DFT results

Within DFT (r2SCAN), Ti12NbSn3 (space group Pmmm) is found to have a number of electrons in occupied 5p states per Sn atom of 3.4 and a centre of gravity of the occupied Sn 5p states with respect to the Fermi energy of -3.03 eV.

monoclinic Pd<sub>2</sub>InF<sub>8</sub> (space group C2/m) was studied in r2SCAN+rVV10, where its formation energy from the elements equals -1.88 eV/atom.

monoclinic ZrIr<sub>3</sub>Si<sub>2</sub> (space group C2/m) was studied in DFT (r2SCAN), where its interband part of Im ε(ω) at a photon energy of 0.5 eV equals 44, its interband part of Im ε(ω) at a photon energy of 0.75 eV equals 31, its interband part of Im ε(ω) at a photon energy of 1 eV equals 23, its interband part of Im ε(ω) at a photon energy of 1.25 eV equals 23, its interband part of Im ε(ω) at a photon energy of 1.5 eV equals 22 and its interband part of Im ε(ω) at a photon energy of 2 eV equals 19.

Within DFT (r2SCAN), tetragonal La<sub>2</sub>CuIn<sub>8</sub> (space group P4/mmm) is found to have an interband part of Im ε(ω) at a photon energy of 0.5 eV of 107, an interband part of Im ε(ω) at a photon energy of 0.75 eV of 58, an interband part of Im ε(ω) at a photon energy of 1 eV of 39, an interband part of Im ε(ω) at a photon energy of 1.25 eV of 37, an interband part of Im ε(ω) at a photon energy of 1.5 eV of 36 and an interband part of Im ε(ω) at a photon energy of 2 eV of 23.